Calculated properties

Ge2STe (Cc), neutral Te vacancy, 32-atom cell, from the pure elements / PET-OMAD-S (machine-learned potential) / formation energy: 1.61 eV
Ga6Al2P3As5 (Pm), neutral As-on-Al antisite (site 2 of 2), 32-atom cell, from the pure elements / WC (remark: doubtful: it includes the strain energy of another functional's geometry) / formation energy: 2.44 eV
intermetallic Ag₂Al₅ (#139), point defect Nᵢ⁰, supercell of 35 atoms, under silver-rich conditions / SevenNet-l3i5 (machine-learned potential) / formation energy: -0.78 eV
Ga₆N₅Sb (#6), point defect Oᵢ⁰, pure-element reservoirs, 24-atom supercell / GGA-PBEsol (remark: doubtful) / formation energy: -1.05 eV
Cu₂Cr₃AsS₈ (#166), point defect Hᵢ⁰, pure-element reservoirs, 28-atom supercell / r²SCAN / formation energy: 0.35 eV
In₅AlNP₅ (#8), point defect V_{In}⁰ (site 1 of 5), pure-element reservoirs, 24-atom supercell / GGA-PBEsol (remark: doubtful: it relaxed to a cell whose proportions differ from the given one's by over 8%) / formation energy: 4.23 eV
CdHg₅STe₅ (#8), point defect V_{Hg}⁰ (site 4 of 5), pure-element reservoirs, 36-atom supercell / PET-OMAD-S (machine-learned potential) / formation energy: 1.29 eV
Cd3ZnSe4 (P-43m), neutral Zn interstitial, 32-atom cell, from the pure elements / PET-OMAD-S (machine-learned potential) / formation energy: 1.80 eV
MgZn₆S₇ (magnesium zinc sulfide) (#160), point defect V_{Zn}⁰ (site 4 of 6), pure-element reservoirs, 42-atom supercell / TM (remark: doubtful: it includes the strain energy of another functional's geometry) / formation energy: 4.09 eV
intermetallic Zr₈Bi (#139), point defect V_{Zr}⁰ (next to 1 Bi and 11 Zr), supercell of 27 atoms, under zirconium-rich conditions / GGA-PBEsol / formation energy: 2.30 eV
ZrTi₂VS₈ (zirconium titanium vanadium sulfide) (#2), point defect Tiᵢ⁰, pure-element reservoirs, 36-atom supercell / SevenNet-l3i5 (machine-learned potential) / formation energy: -4.74 eV
intermetallic Ni₂CuAl₃ (#11), point defect V_{Cu}⁰, pure-element reservoirs, 24-atom supercell / LDA (remark: doubtful: it includes the strain energy of another functional's geometry) / formation energy: 0.45 eV
NaAlP₂S₆ (#43), point defect Al_{Na}⁰, pure-element reservoirs, 40-atom supercell / TM (remark: doubtful: it includes the strain energy of another functional's geometry) / formation energy: 3.38 eV
Ba4Bi2O (P21/m), neutral Li interstitial, 28-atom cell, from the pure elements / MACE-MPA-0 (machine-learned potential) / formation energy: 0.11 eV
InGa₄AlSb₆ (indium gallium aluminum antimonide) (#8), point defect Ga_{Sb}⁰ (site 3 of 4), pure-element reservoirs, 36-atom supercell / PET-OMat-S (machine-learned potential) / formation energy: 1.11 eV
intermetallic AuAg₁₄Bi (#38), point defect Bi_{Ag}⁰ (site 5 of 7), pure-element reservoirs, 32-atom supercell / r²SCAN / formation energy: 0.43 eV
SnSi₅ (tin silicide) (#36), point defect Liᵢ⁰, supercell of 36 atoms, under tin-rich conditions / HSE06 (remark: doubtful: it includes the strain energy of another functional's geometry) / formation energy: 0.06 eV
PtPdSi (P4/nmm), neutral Pd-on-Si antisite, 24-atom cell, from the pure elements / r²SCAN / formation energy: 2.32 eV
In₃Ga₂Al₂Sb₇ (indium gallium aluminum antimonide) (#8), point defect V_{In}⁰ (site 2 of 3), pure-element reservoirs, 42-atom supercell / PET-OMat-S (machine-learned potential) / formation energy: 1.90 eV
ordered WS₀.₅Se₀.₅Te (#156), point defect V_{W}⁰ (next to 3 S and 3 Se), pure-element reservoirs, 24-atom supercell / PET-OMat-S (machine-learned potential) (remark: doubtful: it includes the strain energy of another functional's geometry) / formation energy: 4.32 eV
MgV₂HfO₆ (magnesium vanadium hafnium oxide) (#146), point defect v_{O}⁰ (site 1 of 2), pure-element reservoirs, 40-atom supercell / r2SCAN+D3(BJ)-ATM / formation energy: 6.48 eV
Ta3WSe8, neutral Se vacancy (site 3 of 4) in a sheet, 36-atom cell, from the pure elements / r²SCAN / formation energy: 2.87 eV
intermetallic Ca₆ZnAl (#12), point defect V_{Ca}⁰ (12-fold site), pure-element reservoirs, 32-atom supercell / PET-MAD-S 1.6 (machine-learned potential) / formation energy: 0.91 eV
intermetallic Sr₈PtBi₅ (#82), point defect Ptᵢ⁰, pure-element reservoirs, 28-atom supercell / GGA-PBEsol / formation energy: -0.50 eV